Calculated properties

C4H8B8N2 [C2/c]
functional: r²SCAN+rVV10
conduction-band effective mass: 6.00 m₀

In8Sn [I4/mmm]
functional: r2SCAN
K0: 43 GPa